Crystal  Symmetry  Functional  Remark  Formation energy [eV atom⁻¹]  experiment
N₃Nb₂Ta  P6₃mc, no. 186  MACE-MPA-0 (machine-learned potential)  -  -0.80  -
Hf₂NiS₄  Cm, no. 8  HSE06  -  -1.51  -
H2AsPZrO6  P3  optPBE-vdW  -  -1.95  -
RbIBr₂ (rubidium dibromoiodide)  P6₃/mmc, no. 194  HSE06  -  -1.09  -
Al₄HfZr  F4̄3m, no. 216  PBEsol  -  -0.50  -
As₄CaMg₅  P3̄m1, no. 164  r²SCAN-L  -  -0.89  -
BaMgPt2Si  I-4m2  PET-MAD-S 1.6 (machine-learned potential)  -  -0.89  -
RbK2OCl  P4/mbm  PBEsol+D3(BJ)  -  -1.68  -
Ga₃InO₈Zn₂  R3̄m, no. 166  r²SCAN+D3(BJ)-ATM  -  -1.95  -
N₄Ti₃W  Pmm2, no. 25  optB88-vdW  doubtful: it includes the strain energy of another functional's geometry  -1.45  -
beta-lithium nitride  -  PBEsol+D3(BJ)  -  -0.51  Li3N (P6/mmm): formation enthalpy -164 kJ/mol
Mg₂Rh  C2/c, no. 15  HSE06  -  -0.45  -
CaGeO  P4/nmm, no. 129  LDA  -  -2.02  -
AsGa₂In₂PSb₂  Pm, no. 6  HSE06  -  -0.25  -
CaCu₂Ti  P4/mmm, no. 123  MS2  doubtful: it includes the strain energy of another functional's geometry  0.02  -
Ir₃Mo₄Pt  Cmm2, no. 35  optB86b-vdW  -  -0.36  -
Al₂HfO₆Sr  R3, no. 146  BLYP  doubtful: it includes the strain energy of another functional's geometry  -3.18  -
KSbTe2  R3m  PET-OMat-S (machine-learned potential)  -  -0.52  -
GeIrTi  P6̄m2, no. 187  optB88-vdW  -  -0.61  -
N₄NbY₃  Cmmm, no. 65  vdW-DF3-opt1  -  -1.83  -
Ir₂Y₃Zn  P4/mmm, no. 123  MACE-MPA-0 (machine-learned potential)  -  -0.67  -
Br₂ITl  P6₃/mmc, no. 194  MACE-MPA-0 (machine-learned potential)  doubtful: it relaxed to a cell whose proportions differ from the given one's by over 8%  -0.67  -
Na₇O₆Sb  R3, no. 146  PBEsol  -  -1.45  -
BeCN2  I-4m2  PET-OMat-S (machine-learned potential)  -  -0.53  -
AsB₆P₂Sb₃  P3m1, no. 156  HSE06  -  0.10  -
BrILi₄O  I4mm, no. 107  PBEsol  -  -1.68  -
Ag2LaZn3  P6/mmm  MS2  doubtful: it includes the strain energy of another functional's geometry  -0.29  -
CaBiO2I  I4mm  r²SCAN  -  -2.03  -
PbGe4  R3m  PET-OMat-S (machine-learned potential)  -  0.16  -
As₄Ge₂MgZn  I4̄, no. 82  HSE06  -  -0.29  -
InO₃Sc  R3c, no. 161  SOGGA  -  -2.57  -
Ag₂Cl₆KSb  R3̄, no. 148  optB86b-vdW  doubtful: it includes the strain energy of another functional's geometry  -1.05  -